Calculated properties

Calculations on Pd_i in amorphous Ru70Ta30 (atom relaxed after insertion at the largest voids, unweighted mean over sites) with r2SCAN (remark: a learned potential made the glass) yield a net atomic charge of Pd at its resting site from Bader analysis of -0.73 e, a volume enclosed by the zero-flux surfaces around Pd at its equilibrium site of 16.0 Å3, a magnetic moment of Pd at rest of 0 Bohr magnetons and a shortest interatomic distance from Pd after relaxation of 2.52 Å.
With r2SCAN on r2SCAN+rVV10 geometries, we obtain for a surface Pd atom (bonded to 9 Pd, and to N of the adsorbate; 0.1 Å above the adsorbate-free surface's top heavy atom) beside intact adsorbed pyridine on adsorbate-free Pd (111) facet (adsorbed at a surface density of 0.95 × 10¹⁴ per cm²) a Bader atomic charge q(Pd) in the electronic ground state of 0.14 e and a Pd Bader charge (core-hole state, incl. hole charge) of 0.29 e.
With r2SCAN, we obtain for interstitial Pd (Pd_i) diffusion in iridium oxide (IrO2) (No. 136) a Q_Bader(Pd), lowest-energy state of 0.73 e, a magnetic moment of Pd in the lowest-energy state of 0 Bohr magnetons, a relaxation volume in the lowest-energy state of 12.7 Å3, a nearest palladium-oxygen separation in the lowest-energy state of 1.95 Å and a nearest palladium-iridium separation in the lowest-energy state of 2.43 Å.
With r2SCAN, we obtain for a substitutional Pd impurity at the Ti site in AlN2Ti (No. 141) (ordered phase of the alloy) a partial charge on palladium from Bader analysis of 0.58 e, a Pd site moment, m(Pd) of 0.25 Bohr magnetons, a relaxation volume of 4.5 Å3 and a d_min(Pd-N) of 2.12 Å.
With r2SCAN, we obtain for Pd migration by the vacancy mechanism in MoC (P-6m2) (on Mo's site, paired with a vacancy of Mo) a Q_Bader(Pd), lowest-energy state of 0.24 e, a magnetic moment of Pd in the lowest-energy state of 0 Bohr magnetons, a relaxation volume in the lowest-energy state of -0.9 Å3 and a nearest palladium-carbon separation in the lowest-energy state of 2.18 Å.
With r2SCAN, we obtain for a substitutional Pd impurity at the Zr site in zirconium carbide (ZrC) (No. 225) a partial charge on palladium from Bader analysis of 0.41 e, a Pd site moment, m(Pd) of 0 Bohr magnetons, a relaxation volume of -3.9 Å3 and a d_min(Pd-C) of 2.37 Å.